First-principles data

Task: estimate the r2SCAN+rVV10 result for Cl3PbRb (space group No. 161).
Answer: net moment 0.00 μB/atom

Q: What does DFT (PBE) give for As7Re3 (space group No. 229)?
A: The theoretical band gap is 0.00 eV.